Formula & Case & Method & Remark & Initial-state In 1s binding-energy shift (relative to its element's mean in the defect-free film) [eV] & Initial-state In 1s binding-energy shift (relative to the same atom without the defect) [eV] \\
\hline
InGaZnO$_4$ with an amorphous structure & In atom (bonded to 4 O; to 5 O without the defect; 2.82 Å from the defect) at an O vacancy holding two H (charge +2; as one H on metal and a hydroxyl; the missing O was bonded to 2 In, 1 Ga and 1 Zn; nearest metals In at 2.0 Å, Zn at 2.1 Å, Ga at 2.3 Å, In at 2.8 Å and Zn at 3.2 Å) & DFT-r2SCAN & not checked against measurements; a learned potential made the glass; without the cell's charged background, about 0.2 eV higher per unit of positive charge; with the core hole its sign may differ & 0.01 & 0.42 \\